transition-state theory on optB88-vdW//r2SCAN+rVV10 (no better than guessing on published processes) gives the initial uptake of trimethylindium after the inhibitor (dimethylamino)trimethylsilane (100 Pa; a layer with a one-molecule gap in each cell wherever it stays) on bare Mo(110) as against amorphous SiO2 with 4.1 × 10¹⁴ OH/cm² (precursor at 10 Pa) (remark: r2SCAN+rVV10 missed its lab check on sticking probabilities; first steps on ideal surfaces, not a film's selectivity; one patch of a glass that a learned potential made; the slab has a lower form; this approach missed its lab check on selectivity; uptake on Mo(110) may be too high; uptake on SiO2 may be too high) a log10 of the uptake rate on Mo(110) over that on SiO2 (150 °C) of 5.6 and a log10 of the uptake rate on Mo(110) over that on SiO2 (250 °C) of 5.7.